{"formula": "cubic W2CrFe", "sg": "Fm-3m, #225", "case": "on the lattice of Ta2CrFe", "xc": "DFT-r2SCAN", "N(E) within ~0.2 eV of E_F [states/eV per atom]": 0.527, "spin polarization near E_F [%]": 5.07, "maximum atom-resolved spin moment [μB]": 2.339}
{"formula": "Ba2Ag", "sg": "I4/mcm", "xc": "r2SCAN+SOC", "N(E) within ~0.2 eV of E_F [states/eV per atom]": 1.075}
{"formula": "cubic ScMoFe4", "sg": "F-43m, #216", "xc": "DFT-PBEsol", "N(E) within ~0.2 eV of E_F [states/eV per atom]": 1.478, "spin polarization near E_F [%]": -17.34, "G_H [GPa]": 81.33, "Hill-averaged Young's modulus [GPa]": 200.7, "elastic tensor component C11 [GPa]": 215.3, "elastic tensor component C12 [GPa]": 81.10}
{"formula": "orthorhombic AuAgIn3Sn", "sg": "Pmm2, #25", "case": "at 3 GPa", "xc": "GAM", "N(E) within ~0.2 eV of E_F [states/eV per atom]": 0.384}
{"formula": "trigonal CoPdAu2In", "sg": "P3m1, #156", "xc": "PBEsol+SOC", "remark": "not the ground state", "N(E) within ~0.2 eV of E_F [states/eV per atom]": 1.061, "maximum atom-resolved spin moment [μB]": 1.880, "max. abs. orbital moment on a single atom [μB]": 0.137}
{"formula": "cubic Laves phase TaCo2", "xc": "DFT-r2SCAN", "N(E) within ~0.2 eV of E_F [states/eV per atom]": 0.778, "spin polarization near E_F [%]": 24.42, "maximum atom-resolved spin moment [μB]": 1.502}
{"formula": "cubic Sc6TaNbO2", "sg": "Fm-3m, #225", "xc": "DFT (LDA)", "N(E) within ~0.2 eV of E_F [states/eV per atom]": 1.100}
{"formula": "tetragonal BaMgZnGa2", "sg": "I-4m2, #119", "case": "+2% uniaxial strain along [110]", "xc": "PBEsol+D3(BJ)", "N(E) within ~0.2 eV of E_F [states/eV per atom]": 0.452, "strain energy per atom [meV per atom]": 1.973, "tension-positive uniaxial stress [GPa]": 1.404}
{"formula": "orthorhombic BaSrPd2Ga2Sn4", "sg": "Amm2, #38", "xc": "rMS-RPBEl", "N(E) within ~0.2 eV of E_F [states/eV per atom]": 0.358}
{"formula": "ScNb2Si2", "sg": "P4/mbm", "xc": "DFT-HSE06", "N(E) within ~0.2 eV of E_F [states/eV per atom]": 0.281}
{"formula": "W4NiGaC2", "sg": "P-6m2", "case": "on the lattice of V4NiGaC2", "xc": "DFT-PBEsol", "N(E) within ~0.2 eV of E_F [states/eV per atom]": 0.733}
{"formula": "Pt2Se3Te", "sg": "P3m1", "case": "+2% uniaxial strain along [1-100], other dimensions held", "xc": "HISS", "N(E) within ~0.2 eV of E_F [states/eV per atom]": 0.128}
{"formula": "hexagonal Ba2Zn2SiPb", "sg": "P-6m2, #187", "xc": "optB86b-vdW", "N(E) within ~0.2 eV of E_F [states/eV per atom]": 0.343}
{"formula": "Hf3PtAl3Si2", "sg": "P-62m", "xc": "rVV10", "N(E) within ~0.2 eV of E_F [states/eV per atom]": 0.746}
{"formula": "Ta2Cu", "sg": "I4/mmm", "xc": "DFT-r2SCAN", "N(E) within ~0.2 eV of E_F [states/eV per atom]": 0.706, "Fermi velocity averaged over the Fermi surface [10⁵ m/s]": 4.999}
{"formula": "rhombohedral SrPd2In", "sg": "R-3m, #166", "xc": "r2SCAN+SOC", "N(E) within ~0.2 eV of E_F [states/eV per atom]": 0.472, "Fermi velocity averaged over the Fermi surface [10⁵ m/s]": 7.000}